A15-type V3Ge, in the unit cell of V3Si; PBEsol; density of states within about 0.2 eV of the Fermi energy: 1.519 states/eV per atom; highest spin magnetic moment among all atomic sites: 0.000 μB
TaWS4, freestanding sheet, -1.5% in-plane biaxial strain; LDA; density of states within about 0.2 eV of the Fermi energy: 0.459 states/eV per atom; E_strain: 7.712 meV atom⁻¹; average in-plane stress (tensile positive): -2.734 N/m
TaTiSi2 [Pmmm, no. 47]; PBE; density of states within about 0.2 eV of the Fermi energy: 0.544 states/eV per atom; mean magnitude of the group velocity on the Fermi surface: 5.031 10⁵ m/s
CoNiSi4 [R-3m, no. 166], +1.5% [0001] uniaxial strain; PBE; density of states within about 0.2 eV of the Fermi energy: 0.198 states/eV per atom; E_strain: 2.303 meV atom⁻¹; uniaxial stress σ (positive in tension): 3.788 GPa